1. Ga1 Li1 O4 Zn2 in I-4: r²SCAN+rVV10 net magnetic moment 0.00 μB per atom
2. F6 K1 Kr1 P1 in F-43m: r2SCAN net magnetic moment 0.00 μB per atom
3. As1 La2 O2 in P-1: r2SCAN net magnetic moment 0.00 μB per atom
4. Ba2MgTeO6 in Fm-3m: r²SCAN+rVV10 net magnetic moment 0.00 μB per atom
5. Ag2 Br2 Hg1 O1 in Cmc2_1: r²SCAN+rVV10 net magnetic moment 0.00 μB per atom
6. Li4Cu4P3 in P-3m1: r2SCAN net magnetic moment 0.00 μB per atom
7. Li2 O6 Te1 Ti1 in Pnn2: r²SCAN+rVV10 net magnetic moment 0.00 μB per atom
8. 4H-Ge: r²SCAN+rVV10 net magnetic moment 0.00 μB per atom